r²SCAN+D3(BJ)-ATM predicts that the (110) surface of Zr8N3O2 in C2/m (16.5 Å film) has a density of states within about 0.2 eV of the Fermi level of 0.551 states/eV per atom. HSEsol gives a (100) film of SrScIn (roughly 7 angstroms thick, using the ordered phase's crystallographic axes, outermost indium atoms replaced by magnesium) a theoretical band gap of 0.00 eV. r²SCAN gives S_Se in Hf4SnC2Se in P-6m2 (1 out of 4) a density of states within about 0.4 eV of the Fermi level of 0.281 states/eV per atom. r²SCAN predicts that Se_O in Ni2SiO4 in Fd-3m (1 out of 16) has a lattice constant a of 8.213 Å, a mean distance from the doped site to its nearest neighbour of 2.182 Å and a change in volume per atom of 6.444 %. PBEsol+DMFT gives CoPt2Ni2 in I4mm a largest lasting moment of a d shell in the paramagnet of 1.360 μB and a largest instantaneous moment of a d shell of 1.801 μB. PET-OMat-S (machine-learned potential) gives Ru2Co3Ni2 in R3m a bulk modulus of 196 GPa. MACE-MPA-0 (machine-learned potential) predicts that TiRhCu2 in I4/mmm has a shear modulus (Hill average) of 69.97 GPa, a Young's modulus (Hill average) of 186.9 GPa, an elastic constant C11 of 248.1 GPa, an elastic constant C12 of 199.9 GPa, an elastic constant C13 of 138.8 GPa and an elastic constant C33 of 256.6 GPa. r²SCAN gives the (001) surface of Li3Ba2TaN4 in C2/c (4.8 Å film) an ionization potential of 2.38 eV. HSE predicts that Vac_Co[0] in NbCoP in P31m (27 atoms/cell) has a density of states within about 0.4 eV of the Fermi level of 0.489 states/eV per atom. r²SCAN predicts that Pd2CoNiGe2 in P-4m2 has a density of states within about 0.4 eV of the Fermi level of 0.464 states/eV per atom and an energy of mixing from PdNiGe and PdCoGe in the P4/nmm structure of -3.240 meV/atom. r²SCAN predicts that the (100) surface of SrIr2In2 in I4/mmm (4.5 Å film) has a surface energy of 1.05 J/m². vdW-DF3-opt2 predicts that the (100) surface plane of SrCaMgAsSb in Cmc21 (9.0 Å thick) has an electron affinity of 3.40 eV. PBEsol+D3 predicts that Ga2Al2NP3 in P3m1 (remark: doubtful: it includes the strain energy of another functional's geometry) has an energy of formation of -0.42 eV per atom. r²SCAN+SOC predicts that Ca3Pt2In3 in P-62m has a density of states within about 0.2 eV of the Fermi level of 0.538 states/eV per atom. PET-OMat-S (machine-learned potential) predicts that Zr2ZnN in R-3m has an elastic constant C44 of 73.27 GPa, a Poisson's ratio (Hill average) of 0.247, a longitudinal speed of sound in a polycrystal of 5.639 km/s, a transverse speed of sound in a polycrystal of 3.268 km/s and an elastic Debye temperature of 426.2 K. HSE predicts that the (100) surface plane of V2AgO6 in P-1 (13.8 Å thick) has a largest spin moment on one atom of 0.537 μB. r²SCAN gives B_i[0] in MgPt5Ga in P4/mmm (28 atoms/cell) a largest shift of a host atom of 0.148 Å. r²SCAN predicts that AgAuHg2S2 in P-1 has a bulk modulus of 28 GPa. SOGGA gives the (11-20) surface of WTi2SiC4 in P3m1 (6.5 Å film) an ionization potential of 3.93 eV. r²SCAN gives the (100) surface plane of Cu2P in P4/nmm (10.9 Å thick) a surface energy of 0.84 J/m². HSE predicts that the (010) surface plane of In2PAs in Pmc21 (7.3 Å thick) has a theoretical smallest direct gap of 1.581 eV. PET-OMat-S (machine-learned potential) gives KTlCl2 in Fm-3m a lowest optical phonon at the zone centre (negative if imaginary) of 45.04 cm⁻¹. GGA-PBEsol gives a neutral Hg-on-Se antisite in HgZn2SSe2 in I-4m2 (30-atom cell) (remark: doubtful) a theoretical widest gap near the Fermi level of 0.349 eV. HSE gives Ba3Se2Po in P-3m1 a theoretical widest gap near the Fermi level of 2.140 eV and a theoretical gap between filled and empty levels of 2.140 eV.